DFT results

monoclinic gallium oxide, As dopant on a Ga site, charge +1, spin 1/2, on the Ga site with 4 O at a mean 1.84 Å, about Cs symmetry, nucleus: Ga with 4 O at 1.83 to 1.86 Å, 5.89 Å from the atom with the most spin by PBEsol on HSE06 geometries (remark: this charge is never the stable one) → ⁶⁹Ga quadrupole coupling constant 14.2 MHz, Voronoi spin population of the atom 0.004 electrons